Computed values

Compound & Case & Functional & Remark & Result \\
\hline
amorphous InGaZnO_x (In/Ga/Zn molar ratio 10/1/1) & In atom (with a share of the trapped electrons; neighbours O at 2.13, 2.19, 2.30, 2.35 and 2.58 Å; nearest metal In at 3.20 Å; 2.01 Å from the defect) at an O vacancy (charge 0; the missing O was bonded to 4 In; nearest metals In at 1.8 Å, In at 2.0 Å, In at 2.4 Å, In at 2.7 Å and In at 3.9 Å) & LAK ΔSCF on r2SCAN geometries & not checked against measurements; a learned potential made the glass & core-electron binding energy shift ΔCEBE of In 3d from the In mean in the defect-free film 0.06 eV \\
a-In-Zn-O (cation ratio In:Zn = 1:1) & metal with a share of the trapped electrons at an O vacancy holding one H (charge -1; with two electrons trapped on metals) & r2SCAN ΔSCF & not checked against measurements; a learned potential made the glass; without the cell's charged background, about 0.2 eV higher per unit of positive charge; most sites may ionize in a larger cell; some sites aren't minima in HSE06; most sites are probably less stable than at charge +1 & In 3d core-level shift (CLS) averaged over 20 In sites and referenced to the mean In binding energy in the defect-free film -0.43 eV; lowest shift in In 3d core-electron binding energy (ΔCEBE) among 20 indium sites, measured from the indium mean in the defect-free film -0.86 eV; ΔBE(In 3d) relative to the In mean in the defect-free film (max of 20 In sites) 0.03 eV; average In 3d chemical shift for indium bonded to 4 O (10 sites, relative to the mean indium binding energy in the defect-free film) -0.43 eV; average In 3d chemical shift for indium bonded to 5 O (4 sites, relative to the mean indium binding energy in the defect-free film) -0.48 eV \\
amorphous InGaZnO_x (In/Ga/Zn molar ratio 5/1/3) & In atom (with a share of the trapped electrons; neighbours O at 2.16, 2.20, 2.28 and 2.30 Å; nearest metal Zn at 2.80 Å; 1.94 Å from the defect) at an O vacancy (charge 0; the missing O was bonded to 2 In and 2 Zn; nearest metals Zn at 1.5 Å, In at 1.9 Å, In at 2.0 Å, Zn at 2.9 Å and Zn at 3.5 Å) & LAK ΔSCF on r2SCAN geometries & not checked against measurements; a learned potential made the glass; the structure isn't a minimum in HSE06 & core-electron binding energy shift ΔCEBE of In 3d from the In mean in the defect-free film -0.12 eV \\
amorphous In2O3 & In atom (neighbours O at 2.08, 2.10, 2.14 and 2.30 Å; H at 1.88 Å; nearest metal In at 3.29 Å; 1.88 Å from the defect) at an O vacancy holding two H (charge +2; as one H on metal and a hydroxyl; the missing O was bonded to 3 In; nearest metals In at 2.2 Å, In at 2.3 Å, In at 2.4 Å, In at 3.2 Å and In at 3.2 Å) & LAK ΔSCF on r2SCAN geometries & not checked against measurements; a learned potential made the glass; without the cell's charged background, about 0.2 eV higher per unit of positive charge & core-electron binding energy shift ΔCEBE of In 3d from the In mean in the defect-free film 0.35 eV \\
amorphous SiO2 on an amorphous InGaZnO4 substrate (structural model 2) & In atom (bonded to 5 O at 2.07 to 2.26 Å and 1 Cl at 2.61 Å; bonded to the added Cl; 1.8 Å into the amorphous InGaZnO4 from the interface) at an O vacancy with added 2 Cl (charge 0; 1.9 Å into the amorphous InGaZnO4 from the interface) in a stack & PBEsol ΔSCF on HSE06 geometries & atoms' shifts narrowly missed their lab check; one small model of the interface; includes a wider rearrangement of the stack & In 3d XPS peak shift toward higher binding energy from the average position inside the amorphous InGaZnO4 before the defect is introduced 0.64 eV; In 3d core-level shift in the initial-state approximation, relative to the average for atoms inside the amorphous InGaZnO4 in the absence of the defect 0.57 eV; final-state contribution to the In 3d core-level shift relative to the mean line inside defect-free amorphous InGaZnO4 0.07 eV \\
a-In-Ga-O (cation ratio In:Ga = 2:1) & In atom (with a share of the trapped electrons; neighbours O at 2.19, 2.22, 2.26, 2.29 and 2.64 Å; nearest metal Ga at 2.66 Å; 1.75 Å from the defect) at an O vacancy (charge 0; the missing O was bonded to 1 In and 2 Ga; nearest metals In at 1.8 Å, Ga at 1.8 Å, Ga at 2.7 Å, Ga at 3.0 Å and In at 3.6 Å) & LAK ΔSCF on r2SCAN geometries & not checked against measurements; a learned potential made the glass; the structure isn't a minimum in HSE06; it may ionize in a larger cell & core-electron binding energy shift ΔCEBE of In 3d from the In mean in the defect-free film -0.50 eV \\
amorphous HfO2 film on amorphous In2O3 & In atom (bonded to 5 O at 2.12 to 2.31 Å; 2.9 Å from the defect's centre; 3.5 Å into the amorphous In2O3 from the interface) at an O vacancy with 2 N in place of 2 O beside it (charge +6; 0.7 Å into the amorphous In2O3 from the interface) in a stack & PBEsol ΔSCF on HSE06 geometries & atoms' shifts narrowly missed their lab check; one small model of the interface; includes a wider rearrangement of the stack; an unsure alignment; atoms move off their sites; the defect has rebonded away from its first site & In 3d XPS peak shift toward higher binding energy from the average position inside the amorphous In2O3 before the defect is introduced 1.07 eV; In 3d core-level shift in the initial-state approximation, relative to the average for atoms inside the amorphous In2O3 in the absence of the defect 1.21 eV; final-state contribution to the In 3d core-level shift relative to the mean line inside defect-free amorphous In2O3 -0.14 eV \\
amorphous In-Ga-Zn oxide (In:Ga:Zn = 2:3:1) & In atom (with a share of the trapped electrons; neighbours O at 2.12, 2.12, 2.13 and 2.16 Å; nearest metal Ga at 3.07 Å; 2.04 Å from the defect) at an O vacancy (charge 0; the missing O was bonded to 2 In and 2 Ga; nearest metals Ga at 1.6 Å, In at 2.0 Å, In at 2.2 Å, Ga at 2.2 Å and Zn at 3.5 Å) & r2SCAN ΔSCF & not checked against measurements; a learned potential made the glass & core-electron binding energy shift ΔCEBE of In 3d from the In mean in the defect-free film -0.21 eV \\